Computed values

Experiment gives Bi2S3 (Pnma) a density of 6.78 g/cm³ (orthorhombic, 298 K) and a cohesive energy of 1393.7 kJ/mol (298.15 K, enthalpy of atomisation at 298 K). bismuthinite (Bi$_2$S$_3$) was studied in r²SCAN+rVV10, where its density equals 6.81 g/cm³, its energy above competing phases equals -83 meV/atom and its cohesive energy equals 3.32 eV/atom.
In the lab, K2PdO2 (Immm) shows a density of 4.44 g/cm³ (X-ray density, X-ray diffraction). Within DFT-r2SCAN, K$_2$PdO$_2$ in Immm, no. 71 is found to have a density of 4.47 g/cm³, an energy above competing phases of -74 meV/atom and a cohesive energy of 3.48 eV/atom.
Within DFT-r2SCAN, Fe3Co3Si2 in R3m is found to have a density of 7.66 g/cm³, an energy above competing phases of -2 meV/atom, a cohesive energy of 5.07 eV/atom and a states at Fermi level of 0.18 per eV per atom.
Within DFT-r2SCAN, Li$_7$Mg$_2$ in P-31m, no. 162 is found to have a density of 0.86 g/cm³, an energy above competing phases of 5 meV/atom, a cohesive energy of 1.63 eV/atom and a states at Fermi level of 0.41 per eV per atom.
Cu2HgSnTe2Se2 in C2 was studied in r²SCAN+rVV10, where its density equals 6.63 g/cm³, its energy above competing phases equals 23 meV/atom, its cohesive energy equals 3.09 eV/atom and its states at Fermi level equals 0.01 per eV per atom.
SrNiAl$_4$ in Cmcm, no. 63 was studied in DFT-r2SCAN, where its density equals 3.79 g/cm³, its energy above competing phases equals 76 meV/atom, its cohesive energy equals 3.83 eV/atom and its states at Fermi level equals 0.31 per eV per atom.
Within DFT-r2SCAN, hexagonal InGaO3 in P63/mmc is found to have a density of 6.71 g/cm³, an energy above competing phases of -2 meV/atom and a cohesive energy of 4.72 eV/atom.
ZnTiV(PO$_4$)$_3$ in R3c, no. 161 was studied in r²SCAN+U, where its density equals 3.43 g/cm³ and its energy above competing phases equals 16 meV/atom.